Simulation summary

We ran DFT (r2SCAN) on defect chalcopyrite CdIn₂Te₄ and found that its density is 5.56 g/cm³, its energy above competing phases is -19 meV/atom and its cohesive energy is 2.65 eV/atom. Measurements on it find a density of 5.9 g/cm³ (defect chalcopyrite).